DFT results

We ran AM05 on Sc2Ni2Ge (Immm) (biaxially strained by +3% in the (010) plane) and found that its density of states N(E) averaged over approximately EF ± 0.2 eV is 0.762 states/eV per atom.

When TiV2CN2 (P3m1) (at the lattice parameters of TiW2CN2) is calculated with r2SCAN meta-GGA (remark: doubtful: the cells may be in different spin or electronic states, so their differences needn't come from the stated change), the density of states N(E) averaged over approximately EF ± 0.2 eV is 0.380 states/eV per atom.

When CaNiPdSi2 (I-4m2) is calculated with r2SCAN meta-GGA, the density of states N(E) averaged over approximately EF ± 0.2 eV is 0.539 states/eV per atom.

We ran r2SCAN+D3(BJ) on TaZr2S6 (P-3m1) (at the lattice parameters of TaZr2Se6) and found that its density of states N(E) averaged over approximately EF ± 0.2 eV is 0.327 states/eV per atom.

We ran HSE06 hybrid DFT on NbAu2Ag (P4/mmm) and found that its density of states N(E) averaged over approximately EF ± 0.2 eV is 0.527 states/eV per atom and its average Fermi velocity is 6.145 10⁵ m/s.

We ran r2SCAN+SOC on VPbO2 (R-3m) and found that its density of states N(E) averaged over approximately EF ± 0.2 eV is 0.583 states/eV per atom, its largest local magnetic moment (spin contribution) is 1.731 μ_B and its maximum absolute m_orb over all atomic sites is 0.048 μ_B.

When Ru3Al5 (Amm2) is calculated with AM05, the density of states N(E) averaged over approximately EF ± 0.2 eV is 0.692 states/eV per atom.

We ran HSE06 hybrid DFT on RhPt4Al5 (P4/m) (remark: doubtful) and found that its density of states N(E) averaged over approximately EF ± 0.2 eV is 0.231 states/eV per atom.

We ran SCAN on Pt2AgGa2 (P-3m1) (at the lattice parameters of Pt2ZnGa2) and found that its density of states N(E) averaged over approximately EF ± 0.2 eV is 0.308 states/eV per atom.

We ran r2SCAN+D3(BJ)-ATM+SOC on SrPd7 (Fm-3m) (at the lattice parameters of CaPd7) and found that its density of states N(E) averaged over approximately EF ± 0.2 eV is 1.233 states/eV per atom.

We ran HSE06 hybrid DFT on HfTiZnCu (P4mm) (at the lattice parameters of HfTiAuCu) and found that its density of states N(E) averaged over approximately EF ± 0.2 eV is 0.267 states/eV per atom and its average Fermi velocity is 6.126 10⁵ m/s.

When Yb6LuScO2 (Fm-3m) is calculated with DFT (PBEsol), the density of states N(E) averaged over approximately EF ± 0.2 eV is 1.155 states/eV per atom, the arithmetic mean of the Voigt and Reuss shear moduli is 30.56 GPa, the aggregate Young's modulus Y (VRH) is 77.01 GPa, the stiffness matrix element C11 is 75.45 GPa, the stiffness matrix element C12 is 42.40 GPa and the stiffness matrix element C44 is 46.08 GPa.

When TaRu5 (P4/mmm) is calculated with r2SCAN meta-GGA, the density of states N(E) averaged over approximately EF ± 0.2 eV is 0.950 states/eV per atom, the ħω_p (directional average) is 7.155 eV, the intraband plasma energy for polarisation parallel to the basal plane is 7.986 eV, the Drude plasma frequency for light polarized along c is 5.104 eV, the directionally averaged resistivity–mean free path product is 5.844 10⁻¹⁶ Ω m² and the ρλ perpendicular to the c-axis is 4.580 10⁻¹⁶ Ω m².

We ran rVV10 on L12 NbCo3 and found that its density of states N(E) averaged over approximately EF ± 0.2 eV is 0.957 states/eV per atom and its average Fermi velocity is 2.579 10⁵ m/s.

When YCu2Zn3 (P6/mmm) is calculated with r2SCAN+rVV10, the density of states N(E) averaged over approximately EF ± 0.2 eV is 0.439 states/eV per atom.

We ran LDA (VWN) on CaPd5Si (P4/mmm) and found that its density of states N(E) averaged over approximately EF ± 0.2 eV is 0.337 states/eV per atom.

We ran HSE06 hybrid DFT on Nb2V3Al (R-3m) and found that its density of states N(E) averaged over approximately EF ± 0.2 eV is 0.742 states/eV per atom.

We ran MS1 on TiMo3 (Cmcm) (at the lattice parameters of TiV3) and found that its density of states N(E) averaged over approximately EF ± 0.2 eV is 0.642 states/eV per atom.

We ran HSE06 hybrid DFT on Ba2PdCuAl6 (R-3m) and found that its density of states N(E) averaged over approximately EF ± 0.2 eV is 0.232 states/eV per atom.

We ran rMS-RPBEl on LaAl2C2 (P-3m1) and found that its density of states N(E) averaged over approximately EF ± 0.2 eV is 0.243 states/eV per atom.

We ran r2SCAN meta-GGA on YRhC2 (Amm2) and found that its density of states N(E) averaged over approximately EF ± 0.2 eV is 0.182 states/eV per atom.

We ran MS0 on CoCuAl2 (Cmme) and found that its density of states N(E) averaged over approximately EF ± 0.2 eV is 0.103 states/eV per atom.

When BaLaTe2 (R-3m) is calculated with HSE06 hybrid DFT, the density of states N(E) averaged over approximately EF ± 0.2 eV is 0.419 states/eV per atom, the average Fermi velocity is 6.122 10⁵ m/s, the arithmetic mean of the Voigt and Reuss shear moduli is 23.49 GPa, the aggregate Young's modulus Y (VRH) is 59.65 GPa, the stiffness matrix element C11 is 72.47 GPa and the stiffness matrix element C12 is 21.51 GPa.

We ran HSE06 hybrid DFT on PtAl4 (R-3m) and found that its density of states N(E) averaged over approximately EF ± 0.2 eV is 0.321 states/eV per atom.